| crystal | case | functional | remark | energy change on moving the solute from a substitutional site in bulk NiAl to the most stable segregation site [eV] |
|---|---|---|---|---|
| Mn substituting for Ni at the Σ3 (112)[1-10] symmetric tilt grain boundary in CsCl-type NiAl | one solute atom per 0.80 nm² | r2SCAN meta-GGA | not checked against measurements | -0.33 |